Simulation summary

indium phosphide, vacancy-mediated Sn diffusion on the In sublattice, doubly negative by RPA+ on HSE06's orbitals (remark: this method missed its lab check) → activation energy for 3D migration 2.03 eV
SrIr2P2 (P3221), (0001) surface, ending in P over SrIr, from the bulk band edges by hybrid DFT (HSE06) → ionization potential (IP) 3.73 eV
Zn₄P₆N₁₂Se (I-43m), (110) face, half a layer of P termination above 2 N by DFT (r2SCAN) → filled surface-state position with respect to the VB maximum 1.19 eV, depth of empty surface states below the conduction band minimum 2.30 eV, mean in-plane tensile surface stress 3.9 N/m
LaCuS2 (P21/c), (011) surface, ending in Cu over S by DFT (r2SCAN) → mean in-plane tensile surface stress 0.7 N/m
Cd8Te7Se (F-43m), Li on Cd's site, site 16e at 0.62 0.62 0.62, in the growth that favours it most by r2SCAN+rVV10 with HSE06 band edges → E_form (EF at midgap) 0.34 eV
Ca₄GeSe₅ (I4), (100) face, CaSe termination above CaSe and CaSe, from the bulk band edges by r2SCAN+rVV10 → ionization potential (IP) 4.58 eV
rutile TiO2 (P42/mnm), interstitial C by hybrid DFT (HSE06) → ZPL energy for hole capture by the +3 charge state 2.96 eV, relaxation energy for hole capture in charge state +3 1.02 eV, average phonon energy for hole capture in charge state +3 86 meV, lower limit of the Huang-Rhys parameter for hole capture at q = +3 11.9, classical barrier ΔEb for non-radiative hole capture in the +3 charge state 0.92 eV, peak emission energy Eem for hole capture at charge +3 (if radiative) 1.93 eV
CuAuBr₄ (C2/c) by r2SCAN+rVV10 → monolayer ionization energy 6.17 eV, monolayer electron affinity χ 5.78 eV, monolayer thickness excluding van der Waals radii 3.10 Å, bulk interlayer spacing 6.09 Å, closest interlayer contact distance 3.60 Å
InMo6S8 (R-3), (10-11) surface, ending in In over S by DFT (r2SCAN) → electron work function 4.49 eV
Ag₃TaTe₄ (P-43m), (110) face, half a layer of Ag₂Te₂ termination above AgTaTe₂ by r2SCAN+rVV10 → depth of empty surface states below the conduction band minimum 0.10 eV, mean in-plane tensile surface stress 0.2 N/m
strontium yttrium oxide (Cmcm), O vacancy, site 4c at 0 0.45 0.25 by r2SCAN with HSE06 band edges (remark: further charges may be stable) → double donor level (2+/1+) above Ev 2.93 eV, double donor level (2+/1+) below Ec 1.76 eV, donor level (1+/0) above Ev 4.51 eV, donor level (1+/0) below Ec 0.19 eV
h-boron nitride (P6₃/mmc), neutral B vacancy, B-rich by r2SCAN+rVV10 → E_f 10.14 eV
HgGa₄P₄Se (R3m), Li replacing Hg by r2SCAN with HSE06 band edges → acceptor level (0/1-) above Ev 0.05 eV, acceptor level (0/1-) below Ec 1.58 eV
wurtzite GaN (P63mc), C on Ga's site next to F on N's site by DFT (r2SCAN) → lowest calculated energy vs. the NN pair (charge +3, separation 3.23 Å) 1.98 eV, lowest calculated energy vs. the NN pair (charge +3, separation 3.73 Å) 1.77 eV, lowest calculated energy vs. the NN pair (charge +3, separation 3.74 Å) 1.75 eV, lowest calculated energy vs. the NN pair (charge +3, separation 4.54 Å) 1.61 eV
TaPtGa (F-43m), Sn replacing Ga by r2SCAN with HSE06 band edges (remark: further charges may be stable) → donor level (1+/0) above Ev 1.62 eV, donor level (1+/0) below Ec 0.01 eV
RaAl₂Br₈ (P2/c) by r2SCAN+rVV10 → exfoliation energy per unit area 8.5 meV/Å², energy cost per atom of exfoliating a layer 37 meV atom⁻¹, monolayer ionization energy 7.61 eV, monolayer electron affinity χ 2.48 eV
CdP4 (P21/c), Si on P's site, site 4e at 0.4 0.6 0.1 by hybrid DFT (HSE06) → acceptor level (0/1-) above Ev 0.00 eV, acceptor level (0/1-) below Ec 1.03 eV
Ag₂CdSnSeS₃ (Cm), (111) face, Ag termination above S, from the bulk band edges by r2SCAN+rVV10 → electron affinity 5.30 eV
ordered Hf₀.₅Zr₀.₅O₂ (Pc), Sr replacing Hf complexed with Mg replacing Hf, an ordered alloy by hybrid DFT (HSE06) (remark: shallow levels aren't counted) → minimum stable charge -4 e
double perovskite Ca2FeOsO6 (P21/c), (010) surface, ending in half a plane of O over half a plane of O, Ca, O, FeOs, O, Ca, 2 O, 2 O and Ca by r2SCAN+U → on-site magnetic moment μ of the outermost Fe atoms 3.18 μB, on-site magnetic moment μ of the outermost Os atoms 0.67 μB
Cu2O (Pn-3m), Na on Cu's site next to Zn on Cu's site by hybrid DFT (HSE06) → donor level (1+/0) above Ev 1.38 eV, donor level (1+/0) below Ec 0.65 eV, acceptor level (0/1-) above Ev 1.81 eV, acceptor level (0/1-) below Ec 0.22 eV
In2Se3 (Cc), Br on Se's site, site 4a at 0.12 0.42 0.35 by r2SCAN+rVV10 with HSE06 band edges → donor level (1+/0) above Ev 1.46 eV, donor level (1+/0) below Ec 0.02 eV
Ba4TeSe2S (Imma), (001) surface, ending in Ba2TeSe over Ba2SeS, from the bulk band edges by hybrid DFT (HSE06) → ionization potential (IP) 5.11 eV
rhombohedral Sb2Te3 (R-3m), (01-111) surface, ending in Te (out of SbTe) over Sb (out of SbTe) and Te, from the bulk band edges by hybrid DFT (HSE06) → ionization potential (IP) 4.63 eV